Simulation summary

With r2SCAN, we obtain for a Ga atom (bonded to 6 O; 3.61 Å from the defect) at an O vacancy with one H 4.0 Å away (charge +1; as H on metal; the missing O was bonded to 3 Ga; the metals nearest to the vacant site are Ga at 1.7 Å, Ga at 2.1 Å, Ga at 2.4 Å, Ga at 3.0 Å and Ga at 3.4 Å) in a-GaZnO (Ga:Zn = 5:1) (remark: such values missed their lab check; a learned potential made the glass; includes a lasting rearrangement of the glass) a C_Q (e²qQ/h) of ⁷¹Ga of 19.1 MHz and a η$_{Q}$ of 0.40.
Calculations on a Ga atom (bonded to 4 O; 3.86 Å from the defect) at an O vacancy holding one H (charge +1; as H on metal; the missing O was bonded to 3 Ga; nearest metals Ga at 1.5 Å, Ga at 1.9 Å, Ga at 3.4 Å, Ga at 3.6 Å and Ga at 3.6 Å) in a-InGaO (In:Ga = 1:5) with LAK on r2SCAN geometries (remark: such values missed their lab check; a learned potential made the glass; includes a lasting rearrangement of the glass) yield a C_Q (e²qQ/h) of ⁷¹Ga of 23.0 MHz.
Calculations on a Ga atom (bonded to 5 O; 2.49 Å from the defect) at interstitial H (charge +1; as a hydroxyl; nearest metals Ga at 2.5 Å, In at 2.6 Å, Ga at 2.6 Å, In at 2.7 Å and In at 2.9 Å) in a-InGaO (In:Ga = 1:2) with HSE06 on r2SCAN geometries (remark: such values missed their lab check; a learned potential made the glass) yield a C_Q (e²qQ/h) of ⁷¹Ga of -14.2 MHz.
With r2SCAN, we obtain for a Ga atom (bonded to 4 O; 2.91 Å from the defect) at interstitial H (charge -1; as a hydroxyl; nearest metals Ga at 2.3 Å, Zn at 2.5 Å, Ga at 2.7 Å, Zn at 2.8 Å and Ga at 2.9 Å) in a-GaZnO (Ga:Zn = 2:1) (remark: such values missed their lab check; a learned potential made the glass; metals trap two of the electrons) a C_Q (e²qQ/h) of ⁷¹Ga of -10.3 MHz and a η$_{Q}$ of 0.41.
With HSE06 on r2SCAN geometries, we obtain for a Ga atom (bonded to 4 O; 1.75 Å from the defect) at an O vacancy (charge +2; the missing O was bonded to 3 Ga; nearest metals Ga at 1.8 Å, Ga at 2.1 Å, Ga at 2.4 Å, Ga at 2.8 Å and Ga at 3.3 Å) in amorphous Ga$_{2}$O$_{3}$ (a-Ga$_{2}$O$_{3}$) (remark: such values missed their lab check; a learned potential made the glass; the structure isn't a minimum in HSE06; includes a lasting rearrangement of the glass) a C_Q (e²qQ/h) of ⁷¹Ga of 20.9 MHz.
With LAK on r2SCAN geometries, we obtain for a Ga atom (bonded to 4 O at 1.81 to 1.99 Å) in amorphous In-Ga-Zn oxide (In:Ga:Zn = 1:4:1) (defect-free, quenched sample 4) (remark: such values missed their lab check; a learned potential made the glass) a C_Q (e²qQ/h) of ⁷¹Ga of 30.5 MHz.
Calculations on a Ga atom (neighbours O at 1.91, 1.91, 1.91 and 2.12 Å; H at 1.67 Å; nearest metal In at 3.13 Å; 1.67 Å from the defect) at an O vacancy holding two H (charge 0; as two H on metals; the missing O was bonded to 1 In and 2 Ga; nearest metals Ga at 1.9 Å, Ga at 2.0 Å, In at 2.5 Å, In at 3.1 Å and In at 3.3 Å) in amorphous In-Ga oxide (In:Ga = 2:1) with r2SCAN (remark: such values missed their lab check; a learned potential made the glass; the sign means little, as η is near 1) yield a C_Q (e²qQ/h) of ⁷¹Ga of -15.3 MHz and a η$_{Q}$ of 0.95.
With LAK on r2SCAN geometries, we obtain for a Ga atom (bonded to 5 O; 3.46 Å from the defect) at an O vacancy with one H 2.4 Å away (charge -1; as H on metal; the missing O was bonded to 1 In, 1 Ga and 2 Zn; the metals nearest to the vacant site are In at 1.7 Å, In at 1.9 Å, Ga at 2.5 Å, In at 2.5 Å and In at 3.4 Å) in a-InGaZnO (In:Ga:Zn = 3:2:1) (remark: such values missed their lab check; a learned potential made the glass; it may ionize in a larger cell; metals trap two of the electrons, and in HSE06 such forms are almost never as stable as charge +1) a C_Q (e²qQ/h) of ⁷¹Ga of 14.0 MHz.
With r2SCAN, we obtain for a Ga atom (bonded to 5 O; 3.47 Å from the defect) at an O vacancy (charge 0; the missing O was bonded to 3 In and 1 Ga; nearest metals Ga at 1.5 Å, In at 2.0 Å, In at 2.4 Å, In at 2.5 Å and Ga at 3.5 Å) in a-InGaO (In:Ga = 1:1) (remark: such values missed their lab check; a learned potential made the glass) a C_Q (e²qQ/h) of ⁷¹Ga of -11.4 MHz and a η$_{Q}$ of 0.63.
Calculations on a Ga atom (bonded to 6 O; to 4 O without the defect; 2.60 Å from the defect) at interstitial H (charge -1; as a hydroxyl; nearest metals Zn at 2.3 Å, Zn at 2.4 Å, In at 2.6 Å, Ga at 2.6 Å and Ga at 2.7 Å) in a-InGaZnO (In:Ga:Zn = 2:3:1) with r2SCAN (remark: such values missed their lab check; a learned potential made the glass; metals trap two of the electrons, and in HSE06 such forms are almost never as stable as charge +1; includes a lasting rearrangement of the glass) yield a C_Q (e²qQ/h) of ⁷¹Ga of -8.9 MHz and a η$_{Q}$ of 0.49.
With r2SCAN, we obtain for a Ga atom (bonded to 4 O; 3.86 Å from the defect) at an O vacancy (charge +2; the missing O was bonded to 1 Ga and 3 Zn; nearest metals Ga at 2.1 Å, Zn at 2.7 Å, Zn at 2.8 Å, Zn at 2.9 Å and Ga at 3.2 Å) in a-GaZnO (Ga:Zn = 1:1) (remark: such values missed their lab check; a learned potential made the glass; includes a lasting rearrangement of the glass) a C_Q (e²qQ/h) of ⁷¹Ga of -12.9 MHz and a η$_{Q}$ of 0.79.
With LAK on r2SCAN geometries, we obtain for a Ga atom (bonded to 4 O; 3.58 Å from the defect) at an O vacancy holding one H (charge -1; as H on metal; the missing O was bonded to 4 Zn; nearest metals Zn at 1.6 Å, Zn at 1.8 Å, Zn at 1.8 Å, Zn at 2.3 Å and Zn at 3.1 Å) in amorphous In-Ga-Zn oxide (In:Ga:Zn = 1:3:6) (remark: such values missed their lab check; a learned potential made the glass; metals trap two of the electrons, and in HSE06 such forms are almost never as stable as charge +1) a C_Q (e²qQ/h) of ⁷¹Ga of 16.3 MHz.
Calculations on a Ga atom (bonded to 4 O; 3.30 Å from the defect) at an O vacancy with one H 4.1 Å away (charge +1; as H on metal; the missing O was bonded to 2 Ga and 1 Zn; the metals nearest to the vacant site are Zn at 2.0 Å, Ga at 2.5 Å, Ga at 3.3 Å, In at 3.6 Å and In at 3.7 Å) in low-density non-crystalline InGaZnO$_{4}$ (mass density 4.75 g/cm³) with r2SCAN (remark: such values missed their lab check; a learned potential made the glass; includes a lasting rearrangement of the glass) yield a C_Q (e²qQ/h) of ⁷¹Ga of 18.1 MHz and a η$_{Q}$ of 0.82.